Computed values

NbZr2C2 [#71] | r2SCAN meta-GGA | mean density of states in a window of roughly ±0.2 eV centred on EF: 0.462 states/eV per atom | GH: 100.4 GPa | VRH Young's modulus: 254.6 GPa | VRH Poisson's ratio: 0.268 | longitudinal sound velocity vl (polycrystalline): 6.850 km s⁻¹ | polycrystalline transverse sound velocity: 3.858 km s⁻¹
CaMnSb2 [#129], biaxially strained by -1.5% in the (001) plane | DFT (PBEsol) | V/N: 23.6 A^3/atom
Al5Zn [#51] | DFT (PBEsol) (remark: without LO-TO splitting) | ω_max(Γ): 325 cm^-1
BaPdSiGe2 [#107] | PET-OMAD-S (machine-learned potential) | GH: 41.35 GPa | VRH Young's modulus: 105.2 GPa | second-order elastic constant C11: 120.6 GPa | second-order elastic constant C12: 56.30 GPa | second-order elastic constant C13: 53.74 GPa | second-order elastic constant C33: 123.8 GPa
Rb2CdTiO4 [I-4] | r2SCAN+D3(BJ) (remark: without LO-TO splitting) | ω_max(Γ): 774 cm^-1
DyIrAl2 [#63], constrained to the DyNiAl2 lattice | DFT (PBEsol) | average nearest-neighbor distance ⟨dNN⟩: 2.587 Å | mean distance d_avg of the 9 nearest atoms from the Ir site: 2.649 Å
Rb2MgHgF6 [Fm-3m] | r2SCAN meta-GGA (remark: doubtful) | orientationally averaged effective hole mass (harmonic average): 4.168 m0
Ag2CuSiTe4 [I-42m] | DFT (PBEsol) | E_f: -0.03 eV/atom
GdAg3Cl6 [#148] | PBE+U | calculated band gap on the k-point mesh, which may exceed the true gap (0 if below 0.1 eV): 2.75 eV
Y6As2Sb3Bi [#12] | r2SCAN meta-GGA | V/N: 28.4 A^3/atom
MgAgGaTe3 [#8] | HSE06 hybrid DFT | calculated smallest direct gap: 1.054 eV
C4HN5 [#14], at p = 4 GPa | r2SCAN+D3(BJ)-ATM | calculated VBM–CBM gap: 3.98 eV
Ag3POSe3 [Cm] | MACE-MPA-0 (machine-learned potential) | E_f: -0.38 eV/atom
VHf2Pt2S10 [P-3m1] | rev-vdW-DF2 | magnetization M: 0.07 Bohr magnetons per atom
Ti2NbN3 [Immm], -3% biaxial strain in the (010) plane | r2SCAN meta-GGA | longest center-to-vertex distance in the N coordination polyhedron: 2.181 Å | strain along the (010) plane normal: 1.303 %
Y2Mn2Ga2B [#12], biaxially strained by -0.5% in the (100) plane | HISS (remark: doubtful: it relaxed to a cell whose proportions differ from the given one's by over 8%) | mean density of states in a window of roughly ±0.2 eV centred on EF: 0.263 states/eV per atom | E_strained − E_unstrained: 0.612 meV per atom | average in-plane stress (tensile positive): -1.004 GPa
Co2Cu2Ni [#2] | DFT (PBEsol) | magnetization M: 0.75 Bohr magnetons per atom
Ta5Ru [#65], [010], [100] shear strain component = +4.5% | GAM | mean density of states in a window of roughly ±0.2 eV centred on EF: 0.824 states/eV per atom | E_strained − E_unstrained: 13.09 meV per atom | shearing stress: 5.299 GPa
InSCl [#160] | HSE06+D3 | second-order elastic constant C33: 20.28 GPa | second-order elastic constant C44: 4.22 GPa | VRH Poisson's ratio: 0.309
LiAgAl2Sn2Se8 [#44], uniaxial ε_[001] = +1.5%, ε⊥ = 0 | HSE12s | strong-absorption onset (α = 10 μm⁻¹): 2.766 eV | reflectivity at 589 nm: 24.13 % | 589 nm refractive index: 2.872 | extinction coefficient at 589 nm: 0.388 | 193 nm refractive index: 2.221 | extinction coefficient at 193 nm: 2.359
Ru2Co2Ni [#107] | PET-OMat-S (machine-learned potential) (remark: without LO-TO splitting) | ω_max(Γ): 247 cm^-1
CoPt4Cu3 [#139] | DFT (PBEsol) | calculated VBM–CBM gap: 0.00 eV
C6F4I2 [#14], biaxially strained by +1% in the (001) plane | DD-r2SCANH | calculated VBM–CBM gap: 5.61 eV
In3Se [#44] | RPA@r2SCAN | E_f: -0.19 eV/atom
Y8C2BiAs3 [#38] | BEEF-vdW | mean density of states in a window of roughly ±0.4 eV centred on EF: 0.701 states/eV per atom
MgMnSi [#129] | PBEsol+SOC | mean density of states in a window of roughly ±0.2 eV centred on EF: 0.554 states/eV per atom | max. atomic spin moment ms: 1.997 Bohr magnetons | highest atom-resolved orbital moment mL in absolute value: 0.024 Bohr magnetons
C17H10FN3O2 [P-1] | DD-r2SCANH | calculated smallest direct gap: 4.200 eV
SnPt2S2Se4 [#156] | HSE06+D3(BJ) | V/N: 20.1 A^3/atom
Na5HF4 [#12], biaxially strained by +0.5% in the (010) plane | r2SCAN meta-GGA | calculated VBM–CBM gap: 5.02 eV
BaSrAu3Ge4As [Pmm2] | DFT (PBEsol) | E_f: -0.50 eV/atom
high-pressure clinoenstatite (magnesium metasilicate) [#15], biaxially strained by -1% in the (100) plane | DFT (PBEsol) | me*: 0.41 m0
Sr2RuO4 (distrontium ruthenate) [#139], at p = 15 GPa | DFT-LDA | mean density of states in a window of roughly ±0.2 eV centred on EF: 0.412 states/eV per atom